formula & symmetry & system & method & remark & result \\
\hline
(100)-oriented Ruddlesden-Popper barium orthostannate surface & - & 10.4 Å thick film & PBEsol & - & ionisation energy 4.12 eV \\
antiperovskite Ba3SnO & - & - & r2SCAN & - & ΔE_f -1.62 eV atom⁻¹ \\
V2HfMoO8 & Cmm2 & - & PET-OMat-S (machine-learned potential) & doubtful: it relaxed to a cell whose proportions differ from the given one's by over 8% & cell volume per atom 11.3 Å3/atom \\
CoAu5 & - & slab cut parallel to the (101) plane, t_film ≈ 11 Å, surface ∥ parent {331}_cubic & PBEsol & - & total magnetic moment per atom 0.32 μB/atom \\
(100)-oriented Ti7Rh surface & Immm & 6.1 Å thick film & HSE06 & - & density of states N(E) averaged over approximately E_F ± 0.2 eV 0.889 states/eV per atom \\
CsTiSe2 & C2/c & - & r2SCAN & - & total magnetic moment per atom 0.25 μB/atom \\
BaOsBiO6 & P312 & neutral interstitial fluorine (F_i), 27-atom supercell & r2SCAN & - & density of states N(E) averaged over approximately E_F ± 0.4 eV 0.286 states/eV per atom; spin polarization ratio near the Fermi energy 65.21 %; cell spin magnetic moment 2 Bohr magnetons; highest spin magnetic moment among all atomic sites 0.390 Bohr magnetons \\
CeScSb & I4/mmm & - & PBEsol & - & ΔE_f -0.73 eV atom⁻¹ \\